Crystal & Symmetry & Case & Method & Remark & Result \\
\hline
β2(2×4) reconstruction of otherwise bare InAs(001) & - & reaction Cl* + H* → HCl(g) (recombinative desorption) at a threefold atom at the trench's edge and the dimer atom that it bears (In-Cl and As-H), 2.96 nm² slab cell & r2SCAN+rVV10 & - & ZPE contribution to the activation energy -0.10 eV; ΔZPE of reaction (to separated products) -0.05 eV \\
cubic AlIr & Pm$\bar{3}$m & randomly distributed Si_Al substitutional defects, Al-site fraction 24%, overall site fraction 11.8/100, no phonons, direction-averaged & r2SCAN + Kubo-Greenwood on PBEsol geometries & over 15% unsure, as the sampled cells differ; the extrapolation to zero broadening is over 20% unsure; may be somewhat high, as the method gives the perfect crystal a resistivity too; a cell changed shape, which a film might not allow & residual (zero-temperature) resistivity 7.9 uOhm cm; concentration-normalised residual resistivity of the defects 0.67 μΩ cm per % of sites \\
bare monoclinic HfO2(-111) & - & C atom (in C6H4N3; bonded to H and 2 C; one of 4 alike) of reacted benzotriazole (split into C6H4N3 (on Hf) and H (on O)), coverage 0.76 per nm² & r2SCAN ΔSCF on r2SCAN+rVV10 geometries & not checked against measurements; other products may be lower & core-level C 1s binding-energy shift (relative to C bonded to H and 2 C in gaseous benzotriazole, a mean over 4 such atoms) -0.85 eV; initial-state part of the C 1s shift (relative to C bonded to H and 2 C in gaseous benzotriazole, a mean over 4 such atoms) 0.21 eV; final-state (screening) part of the C 1s shift (relative to C bonded to H and 2 C in gaseous benzotriazole, a mean over 4 such atoms) -1.06 eV \\
LaF$_{3}$(0001) slab & - & ligand transfer F* + SiF2Cl2 → Cl* + SiF3Cl, which hands Cl to a top La atom (originally bonded to 9 F), lateral cell area of 1.33 nm² & transition-state theory on HSE06-D3(BJ)//r2SCAN+rVV10 & r2SCAN+rVV10 missed its lab check on barriers; a higher saddle may lie on the way; other bonds change too; the saddle covers only a later part of the step & log10 of the rate of passing over the activation barrier in s⁻¹ per available site, gas reactant at 1 Torr, 350 °C 4.0; log10 of the rate constant (s⁻¹) from the adsorbed state at 150 °C 8.0; log10 of the rate constant (s⁻¹) from the adsorbed state at 250 °C 8.9; log10 of the rate constant (s⁻¹) from the adsorbed state at 350 °C 9.5 \\